Computed values

cubic LaAlO3(100) with an Ag2ZnSnS4(001) overlayer was studied in r2SCAN+rVV10, where its work of separation equals 0.900 J m-2, its shortest distance across the interface equals 2.41 Å and its interfacial dipole shift equals -0.115 eV.

K2S(111) with an Al(111) overlayer was studied in r2SCAN+rVV10 (remark: this method failed a lab check: work of separation), where its work of separation equals 0.261 J m-2.

Within r2SCAN+rVV10, I4/mmm ZrH2(101) on P63/mmc Ti3Al(10-10) is found to have a work of separation of 3.08 J m-2, a shortest distance across the interface of 1.85 Å and a Φ(film) − Φ(substrate) of 0.275 eV.

Within r2SCAN+rVV10, Nb3Sn(100) with a TiAlN2(001) [rock salt (100)] overlayer is found to have a work of separation of 2.50 J m-2, a shortest distance across the interface of 2.16 Å and a Φ(film) − Φ(substrate) of -1.97 eV.

Within r2SCAN+rVV10, Al(111) with a Cd(0001) overlayer is found to have a work of separation of 1.02 J m-2, a shortest distance across the interface of 2.91 Å and a Φ(film) − Φ(substrate) of -0.242 eV.

F-43m CdS(100) on P-3m1 Ag2BaS2(10-11) was studied in r2SCAN+rVV10, where its work of separation equals 0.642 J m-2, its shortest distance across the interface equals 2.53 Å and its interfacial dipole shift equals 0.625 eV.

PbSe(100) with a NaCl(100) overlayer was studied in r2SCAN+rVV10, where its work of separation equals 0.265 J m-2, its shortest distance across the interface equals 3.21 Å and its interfacial dipole shift equals -0.260 eV.

Within r2SCAN+rVV10, Na2Se(111) with a Li2Te(111) overlayer is found to have a work of separation of 0.633 J m-2, a shortest distance across the interface of 2.54 Å and an interfacial dipole shift of 0.716 eV.

MgSe2(110) with a SnSe2(0001) overlayer, coincidence cell 2 was studied in r2SCAN+rVV10, where its work of separation equals 0.279 J m-2, its shortest distance across the interface equals 2.87 Å and its interfacial dipole shift equals -0.0220 eV.

Within r2SCAN+rVV10, RbErS2(0001) with a MgTe2O5(010) overlayer is found to have a work of separation of 0.217 J m-2, a shortest distance across the interface of 2.90 Å and an interfacial dipole shift of 1.74 eV.

Ba5Sb4(201) with an InGaSb2(100) [zincblende (110)] overlayer was studied in r2SCAN+rVV10, where its work of separation equals 0.919 J m-2, its shortest distance across the interface equals 2.93 Å and its interfacial dipole shift equals 1.58 eV.

Within r2SCAN+rVV10, Cu3AsS4(110) with a CuAl(10-1) overlayer (remark: this method failed a lab check: work of separation) is found to have a work of separation of 1.71 J m-2.